Computed values

With HISS, we obtain for trigonal Al3Cu2 (P-3m1) a density of states N(E) averaged over approximately E_F ± 0.2 eV of 0.181 states/eV per atom.

Calculations on the (101) tetragonal B2CoFe2 surface (P4/mbm) (5.0 Å thin film) with HSE06 yield a net spin moment of 1.43 μ_B/atom.

Calculations on the (11-20) rhombohedral IrO3 surface (R-3c) (12.0 Å thin film) with PBEsol yield a specific surface energy of 0.94 J/m².

With PBEsol, we obtain for the neutral gold vacancy (VAu) in tetragonal AgAuZr6 (I4/mmm) (32-atom host supercell, chemical potentials taken from the elemental phases) a formation energy E_f of 2.46 eV.

Calculations on the (010) surface of CdHgZn2Te4 (Cm) (11.1 Å film) with HSE12 yield a theoretical smallest direct gap of 2.287 eV.

Calculations on the (001) monoclinic Al2Cu4Zr3 surface (C2/m) (14.1 Å thin film) with r²SCAN yield a specific surface energy of 1.49 J/m².

Calculations on tetragonal AgCuZn2 (I-4m2) with r²SCAN+D4 yield a density of states N(E) averaged over approximately E_F ± 0.4 eV of 0.203 states/eV per atom.

With r²SCAN, we obtain for the (11-20) hexagonal C2PSeTi4 surface (P-6m2) (6.4 Å thin film) a nearest-neighbor distance averaged over all atoms of 2.161 Å, a slab thickness d between the centres of the outermost atoms of 6.066 Å and a minimum atomic pair distance r_min of 2.016 Å.

Calculations on a tungsten atom occupying a scandium lattice site (WSc) in tetragonal Al4ScTa2 (I4/mmm) (sublattice concentration 1/4) with PBEsol yield an energy of substitution of 2.70 eV.

With HSE06, we obtain for the (110) tetragonal Ag4MgPd5 surface (P4/mmm) (8.9 Å thin film) a theoretical E_gap of 0.00 eV.

With SevenNet-l3i5 (machine-learned potential), we obtain for the neutral scandium vacancy (VSc) (8-fold site) in rhombohedral GaRh4Sc3 (R-3m) (32-atom host supercell, chemical potentials taken from the elemental phases) a formation energy E_f of 2.98 eV.

Calculations on the (11-20) rhombohedral MgRh4Zr3 surface (R-3m) (11.4 Å thin film) with r²SCAN+D3(BJ)-ATM yield a specific surface energy of 1.72 J/m².

Calculations on monoclinic Cu2S2TeZr (C2/m) with PET-OMAD-S (machine-learned potential) yield a transverse elastic wave velocity in the polycrystal of 1.957 km/s and a Debye characteristic temperature from elastic data of 241.4 K.

Calculations on the neutral tantalum vacancy (VTa) in 6H-Ba3O9SrTa2 (30-atom host supercell, chemical potentials taken from the elemental phases) with PBEsol (remark: doubtful: the cell, or its vacuum, may be too small for this result) yield a formation energy E_f of 16.56 eV.

With r²SCAN, we obtain for Se substituting for Cl in Cs2NaFeCl6 (I4/mmm) (1 in 18) a total magnetization of the cell of 14 μ_B and a maximum atom-resolved spin moment of 4.069 μ_B.

With r²SCAN, we obtain for orthorhombic N5OY8 (Cmmm) a theoretical E_gap of 0.00 eV.